Calculated properties

## MoTe4W (Pmma, no. 51), free-standing 2D crystal, 2-layer slab
PW91 results
theoretical band gap: 0.98 eV